| crystal | symmetry | system | method | remark | result |
|---|---|---|---|---|---|
| SiCl4 on the clean SrO-terminated tetragonal SrTiO3(001) surface | - | coverage 0.83 per nm², intact | r2SCAN+rVV10 | the real surface's reconstruction is left out; a bond of the surface opens | deformation energy of the surface 1.40 eV; molecular deformation energy on adsorption 4.25 eV; adsorbate-slab interaction energy, excluding deformation energies -8.96 eV; ΔEc,nl on adsorption (nonlocal dispersion term) -0.37 eV; ΔZPE of adsorption 0.02 eV; highest-frequency harmonic mode of the adsorbate 963 cm^-1 |
| A-La2O3 | - | Mn_La, net spin 3 μB at charge +1 and 4 μB at charge 0, in a metastable form at charge +1 | r²SCAN | one charge is never the lowest (negative U); may be a broken-symmetry spin state; one vibration describes it poorly; from an extrapolated curve; such barriers missed their lab check, and real ones can be far lower | activation barrier for capture of an electron at charge +1, Marcus model 0.31 eV |
| rutile-structured TiO2 with Ti-site co-substitution of 1 Sr and 2 Ta per 8-f.u. supercell | - | lowest arrangement found, stress-free, space group Cm, the ideal rutile cell's axes a ≤ b | LDA | the same calculation in r2SCAN+rVV10 missed its lab check; the cell is polar, so this may be a frozen ferroelectric's response; undoped rutile TiO2 comes out much too soft | ω_soft (E ∥ a) 191 cm^-1; frequency of the soft mode polarized along b 191 cm^-1; c-axis soft-mode frequency 111 cm^-1; ratio of the soft-mode dielectric strength to the ionic permittivity along a 0.19; proportion of the ionic dielectric response along b arising from the soft phonon 0.19; Δε_soft/ε_ion along c 0.36 |
| α-quartz SiO2 | P3221 | As on Si's site next to interstitial O, charge 0, spin 1/2, about C1 symmetry, nucleus: O with 1 Si at 1.62 Å and 1 As at 1.78 Å, 2.2 Å from the atom with the most spin | HSE | - | p-projected spin magnetization within the atom's PAW sphere 0.145 electrons |
| free-standing (101) slab of nonpolar orthorhombic (Pbcn) HfO2 with 8 cation layers | - | indexed on a 4.9 × 5.7 × 5.2 Å cell, with 3 H2O taken up on each face per 41 Å² cell | r2SCAN+rVV10 | not checked against measurements | cation interlayer relaxation Δd_1,2 vs. bulk (counted from the surface inward, top and bottom averaged) 3.0 %; cation interlayer relaxation Δd_2,3 vs. bulk (counted from the surface inward, top and bottom averaged) -0.8 %; cation interlayer relaxation Δd_3,4 vs. bulk (counted from the surface inward, top and bottom averaged) 0.3 %; cation interlayer relaxation Δd_4,5 vs. bulk (counted from the surface inward, top and bottom averaged) -0.3 % |
| Ta4N3 | I4/mmm | W on Ta's site, an ordered alloy, the lowest of the inequivalent sites, rich limits set by the pure elements or spontaneous vacancies, ignoring other compounds | PBEsol on r2SCAN geometries | not checked against measurements | E_sol(W), Ta-rich, μ_W = E_bulk(W) 1.12 eV; E_sol(W), N-rich, μ_W = E_bulk(W) 0.11 eV |
| a-In–Ga–Zn–O with cation ratio In:Ga:Zn = 5:1:3 | - | O atom (bonded to 2 In and 1 Ga; 2.85 Å from the defect) at an O vacancy holding two H (charge +2; as one H on metal and a hydroxyl; the missing O was bonded to 2 In and 1 Zn; nearest metals In at 2.0 Å, In at 2.1 Å, Zn at 2.3 Å, In at 3.2 Å and Zn at 3.3 Å) | r²SCAN | not checked against measurements; a learned potential made the glass; without the cell's charged background, about 0.2 eV higher per unit of positive charge; with the core hole its sign may differ | initial-state O 1s core-level binding energy shift relative to the O average in the defect-free film 0.37 eV; initial-state ΔBE(O 1s) vs. the same atom without the defect 0.13 eV |
| atomic Cl adsorbed on Si-terminated C49-TiSi2(021) (axes a < c < b) | - | - | r2SCAN+rVV10//rev-vdW-DF2 | the same calculation in rev-vdW-DF2 missed its lab check on binding energies | G_ads (harmonic), 10 Pa, 200 °C -2.85 eV; G_ads (harmonic), 10 Pa, 300 °C -2.64 eV; G_ads (harmonic), 10 Pa, 400 °C -2.43 eV |